Simulation summary

a-InGaZnO (In:Ga:Zn = 1:2:1), Zn atom (neighbours O at 1.94, 1.97, 2.01 and 2.05 Å; nearest metal In at 2.96 Å; 4.78 Å from the defect) at an O vacancy with two H 2.4 and 2.7 Å away (charge +1; as H2; the missing O was bonded to 1 In, 1 Ga and 1 Zn; the metals nearest to the vacant site are Ga at 2.0 Å, Zn at 2.0 Å, In at 2.9 Å, Ga at 3.1 Å and Ga at 3.2 Å) by DFT (r2SCAN) (remark: not checked against measurements; a learned potential made the glass; the isotropic part lacks core polarization; this form is never the stable one in HSE06) → ⁶⁷Zn isotropic hf coupling 12.7 MHz, smallest-magnitude ⁶⁷Zn A-tensor principal component 11.9 MHz, ⁶⁷Zn hyperfine principal value (intermediate in magnitude) 12.3 MHz, ⁶⁷Zn hyperfine coupling Azz (largest-magnitude principal value) 13.8 MHz